Crystal  Case  Theory  Remark  Result
atomic Br adsorbed on Al-terminated Al3Ta(110) precovered with 6.5 Al per nm²  1.4 nm² cell  rev-vdW-DF2  this method missed its lab check on clean surfaces  adsorbate binding energy (negative = attractive) -3.34 eV; change in adsorbate binding energy from the clean surface (positive = weakened, negative = strengthened) 0.08 eV
AlEt3 adsorbed on θ-TaN(0001), with a full layer of NH in the places of the next N  molecular adsorption, coverage 1.12 nm⁻²  r²SCAN+rVV10  an idealized termination  net QTAIM charge of the adsorbate 0.03 e; adsorbate-induced work function change 1.50 eV
gallium(III) nitride  Si–Li complex (SiGa–LiGa), charge 0, spin 1/2, about Cs symmetry, nucleus: N with 3 Ga at 1.94 Å, with the most spin  r²SCAN on HSE06 geometries  -  ¹⁴N quadrupole coupling constant e²qQ/h 3.69 MHz; net spin within the atom's Voronoi cell 0.716 electrons
hydrogen-covered 4H-SiC(11-20)  reaction Cl(g) + H* → HCl(g) (abstraction by a radical) at a surface Si atom, in-plane supercell area 1.07 nm²  rev-vdW-DF2//r²SCAN+rVV10  r2SCAN+rVV10 missed its lab check on barriers; a barrierless path may exist; a lower path may exist; other bonds change too  activation barrier from the start of the path 0.29 eV; transition state energy with respect to the isolated reactants -0.66 eV; reverse barrier from the adsorbed products 0.50 eV; maximum uphill energy along the full pathway through desorption, from any state to any later one 0.43 eV